First-principles data

Calculations on the etch step (*Ge)SiF3 + HCl(g) → *GeH + SiClF3(g) (HCl breaking the last Si-Ge back bond) on hydrogen-terminated germanium (111) with one Ge-H bond per top-layer atom (1.25 nm² surface cell) with rev-vdW-DF2//r2SCAN+rVV10 (remark: r2SCAN+rVV10 missed its lab check on barriers) yield an Ea (from the adsorbed state) of 1.43 eV, an ETS (relative to separated reactants) of 1.25 eV, a reverse barrier from the adsorbed products of 1.87 eV and an overall activation barrier including desorption (largest uphill energy difference from any state to a later one) of 1.43 eV.

With r2SCAN+rVV10, we obtain for the reaction O-Pd(acac)* + HCOOH → O-Pd(O2CH)* + Hacac (co-reactant's ligand exchange; following O-H* + Pd(acac)2 → O-Pd(acac)* + Hacac; the grafted Pd is bonded to one O and one OH of the surface) on α-cristobalite SiO2(101) with 4.9 single silanols per nm² (1.63 nm² cell) (remark: this method missed its lab check on barriers) an activation energy Ea measured from the adsorbed state of 1.33 eV, an energy of the transition state with respect to the infinitely separated reactants of 0.39 eV and a reverse barrier from the adsorbed products of 0.00 eV.

Calculations on the etch step (*N)2(*NH)Si(NH2) + HCl(g) + H2O(g) → (*N)2(*NH)SiCl + H2O(g) + NH3(g) (HCl replacing NH2, with H2O as the proton's relay) on (0001) surface of β-Si₃N₄ with 6.0 NH₂ nm⁻² and 6.0 NH nm⁻² (1.50 nm² surface cell) with ωB97M-V//r2SCAN+rVV10 (remark: r2SCAN+rVV10 missed its lab check on barriers; a higher saddle may lie on the way; the saddle covers only a later part of the step) yield an Ea from the adsorbed state of 2.03 eV and an ETS relative to the separated reactants of 0.41 eV.

With rev-vdW-DF2//r2SCAN+rVV10, we obtain for the etch step SF4(g) → F (on 1 Si) + SF3 (on 1 Si) (SF4 breaking its S-F bond) on bare Si(111), with adatoms and rest atoms (2×2) (1.54 nm² cell) (remark: not checked against measurements) an Ea from the adsorbed state of 0.10 eV, an ETS relative to the separated reactants of -0.54 eV and an Eb,rev of 3.13 eV.